DFT results

ωB97M-V/SMD//B3LYP-D4 predicts that the aqueous cleavage of the W-O bond of WO2(OH)-OWO2OH (a cluster model of WO3) by HCl (3 further explicit waters, etchant at 1 mol/L, its parts already together, a path on which the metal first binds the new group) (remark: this method missed its lab check; the change with temperature is unreliable; the metal has fewer neighbors than in many solids, so may react far more easily than its film; the metal may hold too few waters; ωB97M-V's barriers on metals are below measured ones; forms with a further bridge, which can be much lower, were left out) has a Gibbs free energy barrier at 80 °C (largest rise from the reactants or any preceding minimum) of 47.8 kJ/mol and a common logarithm of the transition-state theory (TST) rate per bond per second with 1 molar pre-associated etchant at 80 °C of 5.8. ωB97M-V/SMD//B3LYP-D4 gives the F⁻-mediated aqueous cleavage, with NH₄⁺, of the Si-Si bond of Si(OH)F-Si on a cage edge, in a ten-atom silicon cluster model capped with H mimicking a (100) face (3 further explicit waters, etchant at 1 mol/L, its parts already together, associative path) (remark: this method missed its lab check; the change with temperature is unreliable) a Gibbs free energy barrier at 80 °C (largest rise from the reactants or any preceding minimum) of 32.2 kJ/mol and a common logarithm of the transition-state theory (TST) rate per bond per second with 1 molar pre-associated etchant at 80 °C of 8.1. ωB97M-V/SMD//B3LYP-D4 predicts that the Zr-O bond-breaking step in wet etching of ZrO₂ (modeled by the Zr(OH)₃-OZr(OH)₃ cluster) by liquid water (2 further explicit waters, in pure water, hydrolysis) (remark: this method missed its lab check; the change with temperature is unreliable; rough, as its top isn't a saddle; the metal has fewer neighbors than in many solids, so may react far more easily than its film; the metal may hold too few waters; ωB97M-V's barriers on metals are below measured ones; forms with a further bridge, which can be much lower, were left out) has a Gibbs free energy barrier at 80 °C (largest rise from the reactants or any preceding minimum) of 51.5 kJ/mol, a log10 k (Eyring, per bond, k in s⁻¹, 80 °C, pure water) of 5.2, a Gibbs free energy barrier at 160 °C (largest rise from the reactants or any preceding minimum) of 52.8 kJ/mol and a log10 k (Eyring, per bond, k in s⁻¹, 160 °C, pure water) of 6.6. ωB97M-V/SMD//B3LYP-D4 predicts that H₃PO₄-facilitated water attack on cluster-modeled SiO₂ (Si(OSiH₃)₂Cl-OSiH₃) with Si-O bond rupture in an aqueous medium (3 further explicit waters, etchant at 1 mol/L, associative path) (remark: this method missed its lab check; the change with temperature is unreliable; a structure keeps a stray imaginary mode) has a Gibbs free energy barrier at 80 °C (largest rise from the reactants or any preceding minimum) of 82.9 kJ/mol, a log10 of the Eyring rate constant per bond (s⁻¹) at 80 °C and 1 M etchant of 0.6, a Gibbs free energy barrier at 160 °C (largest rise from the reactants or any preceding minimum) of 100.6 kJ/mol and a log10 of the Eyring rate constant per bond (s⁻¹) at 160 °C and 1 M etchant of 0.8. ωB97M-V/SMD//B3LYP-D4 gives the aqueous cleavage of the Y-O bond of Y(OH)2(H2O)-OY(OH)2(H2O) (a cluster model of Y2O3) by H3PO4 (3 further explicit waters, etchant at 1 mol/L, a path on which the metal first binds the new group) (remark: this method missed its lab check; the change with temperature is unreliable; the metal has fewer neighbors than in many solids, so may react far more easily than its film; the metal may hold too few waters; ωB97M-V's barriers on metals are below measured ones; forms with a further bridge, which can be much lower, were left out) a free energy of activation ΔG_act (80 °C, max. rise from reactants or any prior minimum, even off-path) of 47.7 kJ/mol, a log10 of the Eyring rate constant per bond (s⁻¹) at 80 °C and 1 M etchant of 5.8, a free energy of activation ΔG_act (160 °C, max. rise from reactants or any prior minimum, even off-path) of 48.8 kJ/mol and a log10 of the Eyring rate constant per bond (s⁻¹) at 160 °C and 1 M etchant of 7.1. ωB97M-V/SMD//B3LYP-D4 gives acidic Si–N hydrolysis (cluster: SiF₃-N(CH₃)SiH₃, model for: SiCN, etchant: aq. H₃O⁺) (3 further explicit waters, etchant at 1 mol/L, associative path) (remark: this method missed its lab check; the change with temperature is unreliable; ωB97M-V's Si-N barriers are far below those from measured etch rates) a Gibbs free energy barrier at 80 °C (largest rise from the reactants or any preceding minimum) of 73.9 kJ/mol, a log10 of the Eyring rate constant per bond (s⁻¹) at 80 °C and 1 M etchant of 1.9, a Gibbs free energy barrier at 160 °C (largest rise from the reactants or any preceding minimum) of 90.9 kJ/mol and a log10 of the Eyring rate constant per bond (s⁻¹) at 160 °C and 1 M etchant of 2.0. ωB97M-V/SMD//B3LYP-D4 gives the Si-Si cleavage reaction between F⁻(aq) and the Si(SiH₃)F₂-SiH₃ cluster model of silicon (2 further explicit waters, etchant at 1 mol/L, associative path) (remark: this method missed its lab check; the change with temperature is unreliable) a Gibbs free energy barrier at 80 °C (largest rise from the reactants or any preceding minimum) of 58.4 kJ/mol and a log10 of the Eyring rate constant per bond (s⁻¹) at 80 °C and 1 M etchant of 4.2. ωB97M-V/SMD//B3LYP-D4 predicts that Si–O bond cleavage in Si(OSiH₃)₃-OSiH₃ (SiO₂ cluster model) by HO₂⁻ in aqueous solution with the anion's O–O bond left intact (3 further explicit waters, etchant at 1 mol/L, associative path) (remark: this method missed its lab check; the change with temperature is unreliable) has a Gibbs free energy barrier at 80 °C (largest rise from the reactants or any preceding minimum) of 68.9 kJ/mol and a log10 of the Eyring rate constant per bond (s⁻¹) at 80 °C and 1 M etchant of 2.7. ωB97M-V/SMD//B3LYP-D4 predicts that Si–Ge bond cleavage in SiH(OH)₂-GeH₃ (SiGe cluster model) by OH⁻ and N(CH₃)₄⁺ in aqueous solution (3 further explicit waters, etchant at 1 mol/L, its parts already together, associative path) (remark: this method missed its lab check; the change with temperature is unreliable; ωB97M-V's barriers for Ge and SiGe are far above those from measured etch rates) has a Gibbs free energy barrier at 80 °C (largest rise from the reactants or any preceding minimum) of 44.5 kJ/mol and a common logarithm of the transition-state theory (TST) rate per bond per second with 1 molar pre-associated etchant at 80 °C of 6.3. ωB97M-V/SMD//B3LYP-D4 predicts that Ti–O bond cleavage in Ti(OH)₃-OTi(OH)₃ (a cluster model of TiO₂) by H₃PO₄ in aqueous solution (1 further explicit water, etchant at 1 mol/L, a path on which the metal first binds the new group) (remark: this method missed its lab check; the change with temperature is unreliable; rough, as its top isn't a saddle; B3LYP-D4 and ωB97M-V disagree, so the saddle may be misplaced; the metal has fewer neighbors than in many solids, so may react far more easily than its film; the metal may hold too few waters; ωB97M-V's barriers on metals are below measured ones; forms with a further bridge, which can be much lower, were left out) has a Gibbs free energy barrier at 80 °C (largest rise from the reactants or any preceding minimum) of 49.1 kJ/mol, a log10 of the Eyring rate constant per bond (s⁻¹) at 80 °C and 1 M etchant of 5.6, a Gibbs free energy barrier at 160 °C (largest rise from the reactants or any preceding minimum) of 51.1 kJ/mol and a log10 of the Eyring rate constant per bond (s⁻¹) at 160 °C and 1 M etchant of 6.8. ωB97M-V/SMD//B3LYP-D4 predicts that Si–O bond cleavage in Si(OH)F₂-OSiH₃ (a cluster model of SiO₂) by H₃PO₄ in aqueous solution (2 further explicit waters, etchant at 1 mol/L, associative path) (remark: this method missed its lab check; the change with temperature is unreliable) has a Gibbs free energy barrier at 80 °C (largest rise from the reactants or any preceding minimum) of 57.1 kJ/mol, a log10 of the Eyring rate constant per bond (s⁻¹) at 80 °C and 1 M etchant of 4.4, a Gibbs free energy barrier at 160 °C (largest rise from the reactants or any preceding minimum) of 72.6 kJ/mol and a log10 of the Eyring rate constant per bond (s⁻¹) at 160 °C and 1 M etchant of 4.2. ωB97M-V/SMD//B3LYP-D4 predicts that Si-C bond rupture in the SiF₃-CH₂F model cluster by HF₂⁻(aq), representing a pristine or plasma-processed low-k film (3 further explicit waters, etchant at 1 mol/L, associative path) (remark: this method missed its lab check; the change with temperature is unreliable) has a Gibbs free energy barrier at 80 °C (largest rise from the reactants or any preceding minimum) of 96.5 kJ/mol and a log10 of the Eyring rate constant per bond (s⁻¹) at 80 °C and 1 M etchant of -1.4. ωB97M-V/SMD//B3LYP-D4 gives the aqueous oxidation of the SiH(OH)-Si back bond at an edge site of an H-capped Si10 cluster modelling silicon (100), by peracetic acid with HF (3 further explicit waters, etchant at 1 mol/L, its parts already together, multistep oxidation) (remark: this method missed its lab check; the change with temperature is unreliable) a Gibbs free energy barrier at 80 °C (largest rise from the reactants or any preceding minimum) of 83.5 kJ/mol and a common logarithm of the transition-state theory (TST) rate per bond per second with 1 molar pre-associated etchant at 80 °C of 0.5. ωB97M-V/SMD//B3LYP-D4 gives Ga–O bond cleavage in GaCl₂(H₂O)-OGa(OH)₂(H₂O) (a cluster model of Ga₂O₃) by HF in aqueous solution (3 further explicit waters, etchant at 1 mol/L, a path on which the metal first binds the new group) (remark: this method missed its lab check; the change with temperature is unreliable; the metal has fewer neighbors than in many solids, so may react far more easily than its film; the metal may hold too few waters; ωB97M-V's barriers on metals are below measured ones; forms with a further bridge, which can be much lower, were left out) a Gibbs free energy barrier at 80 °C (largest rise from the reactants or any preceding minimum) of 22.5 kJ/mol and a log10 of the Eyring rate constant per bond (s⁻¹) at 80 °C and 1 M etchant of 9.5. ωB97M-V/SMD//B3LYP-D4 gives the aqueous cleavage of the Si-Si bond of SiH(OH)2-SiH3 (a cluster model of silicon) by water (helped by H3PO4) (3 further explicit waters, etchant at 1 mol/L, direct path with no adduct) (remark: this method missed its lab check; the change with temperature is unreliable) a Gibbs free energy barrier at 80 °C (largest rise from the reactants or any preceding minimum) of 113.5 kJ/mol, a log10 of the Eyring rate constant per bond (s⁻¹) at 80 °C and 1 M etchant of -3.9, a Gibbs free energy barrier at 160 °C (largest rise from the reactants or any preceding minimum) of 130.1 kJ/mol and a log10 of the Eyring rate constant per bond (s⁻¹) at 160 °C and 1 M etchant of -2.7.